Computed values

polar orthorhombic (Pca21) ZrO2 with Na on 6.25% of the cation sites and compensating vacancies on 4.69% of the O sites (stress-free, one quasi-random Zr30Na2O61 cell, single domain, axis 1 the long one and 3 along the polarization as counted from fluorite) was studied in r2SCAN+rVV10 (remark: not checked against measurements), where its elastic modulus C44 equals 70 GPa, its elastic modulus C55 equals 69 GPa and its elastic modulus C66 equals 93 GPa. polar o-ZrO2 co-doped on the cation sublattice with Ca (6.25%) and Ta (12.5%) (unstressed, one Zr26Ta4Ca2O64 special quasi-random structure, single-domain, long axis labelled 1, positive 3 along the polarization relative to the fluorite parent phase) was studied in GGA-PBEsol (remark: not checked against measurements), where its elastic modulus C44 equals 75 GPa, its elastic modulus C55 equals 74 GPa and its elastic modulus C66 equals 109 GPa. Al–Gd co-doped polar o-phase Hf0.5Zr0.5O2 (Pca2_1) with Al on 3.12% and Gd on 3.12% of cation sites, compensated by vacancies on 1.56% of O sites (unstressed, one Hf15Zr15AlGdO63 special quasi-random structure, single-domain, long axis labelled 1, positive 3 along the polarization relative to the fluorite parent phase) was studied in LDA (remark: not checked against measurements), where its elastic modulus C44 equals 81 GPa, its elastic modulus C55 equals 82 GPa and its elastic modulus C66 equals 120 GPa. Within r²SCAN, polar o-ZrO2 co-doped on the cation sublattice with Zn (6.25%) and Mo (6.25%) (unstressed, one Zr28Zn2Mo2O64 special quasi-random structure, single-domain, long axis labelled 1, positive 3 along the polarization relative to the fluorite parent phase) (remark: not checked against measurements) is found to have an elastic modulus C44 of 74 GPa, an elastic modulus C55 of 58 GPa and an elastic modulus C66 of 93 GPa. Hf0.5Zr0.5O2 (polar orthorhombic Pca2₁) doped with Ba on 6.25% of the cation sublattice and charge-balanced by vacancies on 3.12% of O sites (ε_biax = 0%, (111) film, one Hf15Zr15Ba2O62 SQS, monodomain, axes: 1 long, 3 along P (P = 0 in fluorite)) was studied in r²SCAN (remark: not checked against measurements), where its elastic modulus C44 equals 85 GPa, its elastic modulus C55 equals 73 GPa and its elastic modulus C66 equals 99 GPa. polar orthorhombic (Pca21) HfO2 with La on 6.25% of the cation sites and compensating vacancies on 1.56% of the O sites ((001) film at 0% biaxial strain, one quasi-random Hf30La2O63 cell, single domain, axis 1 the long one and 3 along the polarization as counted from fluorite) was studied in GGA-PBEsol (remark: not checked against measurements), where its elastic modulus C44 equals 86 GPa, its elastic modulus C55 equals 79 GPa and its elastic modulus C66 equals 113 GPa. polar o-Hf0.5Zr0.5O2 co-doped on the cation sublattice with La (12.5%) and Mo (6.25%) (unstressed, one Hf13Zr13La4Mo2O64 special quasi-random structure, single-domain, long axis labelled 1, positive 3 along the polarization relative to the fluorite parent phase) was studied in r²SCAN (remark: not checked against measurements), where its elastic modulus C44 equals 67 GPa, its elastic modulus C55 equals 44 GPa and its elastic modulus C66 equals 86 GPa. Pca2_1 ZrO2 with 12.5 cat.% Al clustered on adjacent cation sites and compensating V_O on 3.12% of O sites (fully relaxed Zr28Al4O62 supercell, single-domain, x_1 along the long axis and x_3 along P, with P referenced to fluorite) was studied in r2SCAN+rVV10 (remark: not checked against measurements), where its elastic modulus C44 equals 72 GPa, its elastic modulus C55 equals 40 GPa and its elastic modulus C66 equals 94 GPa. polar o-HfO2 co-doped on the cation sublattice with Y (12.5%) and Mo (6.25%) (unstressed, one Hf26Y4Mo2O64 special quasi-random structure, single-domain, long axis labelled 1, positive 3 along the polarization relative to the fluorite parent phase) was studied in GGA-PBEsol (remark: not checked against measurements), where its elastic modulus C44 equals 81 GPa, its elastic modulus C55 equals 72 GPa and its elastic modulus C66 equals 109 GPa. polar orthorhombic (Pca21) ZrO2 with Y on 6.25% of the cation sites and Cl on 3.12% of the anion sites (stress-free, one quasi-random Zr30Y2O62Cl2 cell, single domain, axis 1 the long one and 3 along the polarization as counted from fluorite) was studied in r2SCAN+rVV10 (remark: not checked against measurements), where its elastic modulus C44 equals 80 GPa, its elastic modulus C55 equals 84 GPa and its elastic modulus C66 equals 115 GPa. polar orthorhombic (Pca21) Hf0.5Zr0.5O2 with Gd on 6.25% of the cation sites, Ti on 3.12% of the cation sites and compensating vacancies on 1.56% of the O sites (stress-free, one quasi-random Zr15Hf14Gd2TiO63 cell, single domain, axis 1 the long one and 3 along the polarization as counted from fluorite) was studied in r2SCAN+rVV10 (remark: not checked against measurements), where its elastic modulus C44 equals 82 GPa, its elastic modulus C55 equals 77 GPa and its elastic modulus C66 equals 116 GPa.